First-principles data

Compound, Case, Theory, Remark, Hole effective mass from the plasma frequency [m_0], Bare plasma frequency ωp [eV]
F-43m phase of BAs with Be-for-B substitution at 6.25% of the B positions (doping level 2.3×10²¹ cm⁻³), "neutral dopants arranged periodically, fixed undoped r2SCAN cell, without spin-orbit interaction", r2SCAN, the same calculation in HSE06 missed its lab check, 0.387, 2.85
2H-WSe2 (P63/mmc) with P on 2.08% of the Se sites (6.7×10²⁰ cm⁻³), "bulk layered crystal, periodic array of neutral dopants, at the undoped r2SCAN+rVV10 lattice, no spin-orbit coupling", r2SCAN on r2SCAN+rVV10 geometries, the same calculation in HSE06 missed its lab check; the sampled k-points may miss some valleys, 0.909, 1.01
F-43m phase of BAs with C-for-As substitution at 3.12% of the As positions (doping level 1.1×10²¹ cm⁻³), "neutral dopants arranged periodically, fixed undoped r2SCAN cell, without spin-orbit interaction", TASK on r2SCAN geometries, the same calculation in HSE06 missed its lab check, 0.316, 2.23
BP (F-43m) with Ge on 6.25% of the P sites (2.7×10²¹ cm⁻³), "periodic array of neutral dopants, at the undoped r2SCAN lattice, no spin-orbit coupling", HSE06 on r2SCAN geometries, this method missed its lab check, 0.443, 2.89